DFT results

| formula | symmetry | case | functional | result | observed |
|---|---|---|---|---|---|
| Ge5Se2Sn3Te6 | Cm | - | PET-OMat-S (machine-learned potential) | bulk modulus 29 GPa | - |
| AlIn2N4Y | P4/mmm | - | r²SCAN | volume 12.4 Å³/atom | - |
| Hg2Pb2SnTe5 | R3m | - | HSE06 | density of states within about 0.2 eV of the Fermi level 0.167 states/eV per atom | - |
| Mg2Zn3SSe4 | R3m | +1.5% biaxial strain in the (10-10) plane | r²SCAN | mean electron mass 0.17 m_e | - |
| Pt8Ag | I4/mmm | - | PBEsol | lowest optical phonon at the zone centre (negative if imaginary) 19.66 cm⁻¹ | - |
| CoF6Y | R-3 | - | r²SCAN | volume 14.3 Å³/atom | - |
| CrRu6Sn | P4/mmm | - | PET-OMat-S (machine-learned potential) | elastic constant C44 109.8 GPa; Poisson's ratio (Hill average) 0.327; longitudinal speed of sound in a polycrystal 5.642 km/s; transverse speed of sound in a polycrystal 2.861 km/s; elastic Debye temperature 392.4 K | - |
| YCoNiAs2 | P4/nmm | - | r²SCAN | density 7.588 g/cm³; mean distance to the nearest neighbour 2.484 Å; lattice constant a 4.097 Å; lattice constant c 9.291 Å; mean distance from the Y site to its 18 nearest neighbours 3.151 Å | - |
| CoPt2Pd | P4/mmm | spins up-up-down-down | LDA | net moment 0.00 μB/atom | - |
| In3GaTe4 | - | sheet, +0.75% uniaxial strain along a shortest lattice vector | PBEsol | mean electron mass 0.18 m_e | - |
| IrGe | Pnma | - | LDA | calculated band gap 0.00 eV | band gap = 0 eV (B13, MnP type, a metal, no gap) |
| AgCuInSn | Pmm2 | - | PBEsol | volume 19.9 Å³/atom | - |